Computed values

gaseous SiI4, name: silicon tetraiodide by r2SCAN-D4//ωB97X-D3(BJ) (remark: not checked against measurements) => adiabatic ionization energy (the cation is rearranged) 8.94 eV, vertical electron affinity 1.05 eV, adiabatic electron affinity 1.96 eV, anion vertical detachment energy 2.74 eV
amorphous InGaZnO$_4$ with a low mass density of 5.53 g cm⁻³, Zn atom (bonded to 3 O and 1 H; to 4 O without the defect; 1.71 Å from the defect) at interstitial H (charge -1; as H on metal; nearest metals Zn at 1.6 Å, Zn at 1.7 Å, Zn at 2.5 Å, Zn at 2.9 Å and Zn at 3.1 Å) by r2SCAN (remark: such values missed their lab check; a learned potential made the glass; usually not the lowest form at this charge; includes a lasting rearrangement of the glass) => quadrupole coupling C_Q of ⁶⁷Zn 14.4 MHz, field-gradient asymmetry η 0.46
cyclo[C(CH$_2$CH$_3$)(SiH$_3$)CHCHCHCH] adsorbate on Ni-terminated Ni$_2$Si(100) in the δ phase (setting with b < a < c) by r2SCAN+rVV10//rev-vdW-DF2 (remark: the same calculation in rev-vdW-DF2 missed its lab check on binding energies) => harmonic free energy of adsorption at 10 Pa (200 °C) -1.98 eV, harmonic free energy of adsorption at 10 Pa (300 °C) -1.66 eV, harmonic free energy of adsorption at 10 Pa (400 °C) -1.34 eV
otherwise hydrogen-terminated Si(001) 2x1 surface, reaction SiH4(g) → SiH3* + H* (dissociative adsorption) at the two atoms of one dimer (bare Ge and bare Ge), 2.36 nm² cell by transition-state theory on ωB97M-V//r2SCAN+rVV10 (remark: r2SCAN+rVV10 missed its lab check on barriers) => log10 of the rate of crossing the barrier in s⁻¹ (from the gas at 1 Torr, per free site, 400 °C) 0.5, log10 of the rate of crossing the barrier in s⁻¹ (from the gas at 1 Torr, per free site, 600 °C) 1.2, log10 of the rate of crossing the barrier in s⁻¹ (from the gas at 1 Torr, per free site, 800 °C) 1.6, log10 of the rate of crossing the barrier in s⁻¹ (from the gas at 1 Torr, per free site, 1000 °C) 2.0, log10 of the rate constant of crossing the barrier in s⁻¹ (from the adsorbed state, 400 °C) 7.1, log10 of the rate constant of crossing the barrier in s⁻¹ (from the adsorbed state, 600 °C) 8.2